Calculated properties

Crystal & Symmetry & Case & Theory & Result \\
\hline
Cs₂Sc₂UTe₆ & C2/m & - & r²SCAN+rVV10 shifted to the HSE06 gap & calculated absorption edge offset above Eg 0.13 eV; lowest photon energy with direct absorption coefficient α_dir ≥ 10 μm⁻¹ 2.64 eV; absorption coefficient at 589 nm from direct transitions 0.89 per μm; maximum theoretical PV efficiency for a 0.5-micrometer-thick absorber (direct absorption only) 19.4 % \\
AgIrF₇ & Pnma & 193Ir Mössbauer spectrum & r2SCAN & quadrupole splitting ΔEQ of Ir 4.20 mm/s; electric field gradient (EFG) Vzz at iridium nuclei 27.2 ×10²¹ V/m²; EFG asymmetry parameter η at the Ir site 0.02 \\
BaAuIn₂Ga & I4mm & 197Au Mössbauer spectrum & r2SCAN & quadrupole splitting ΔEQ of Au -0.95 mm/s; electric field gradient (EFG) Vzz at gold nuclei -8.95 ×10²¹ V/m²; EFG asymmetry parameter η at the Au site 0.00 \\
Mg₁₄CoSb & P6̄m2 & - & r2SCAN & Bader volume averaged over Co sites 53.4 Å³; Bader volume averaged over Sb sites 49.8 Å³ \\
Ca3TeSe2 & P-3m1 & - & HSE06 + SOC & ni at 900 K 2.1e+14 per cm³ \\
Lu₃IrO₇ & P2₁/m & - & r2SCAN & electric field gradient (EFG) Vzz at iridium nuclei 18.5 ×10²¹ V/m²; EFG asymmetry parameter η at the Ir site 0.61; size of the Ir NMR quadrupolar coupling CQ 366 MHz; highest ν_NQR(Ir) 194 MHz \\
Th2N2S & P-3m1 & - & r2SCAN & polaron mass for holes 1.5 m_e \\
HfFeCo & Imma & - & r²SCAN + SOC & magnetic anisotropy constant K 0.31 MJ/m³; magnetic anisotropy ΔE 0.041 meV per magnetic atom; μ₀H_a 0.96 T; magnetic hardness parameter 0.77; upper bound on (BH)_max 130 kJ/m³ \\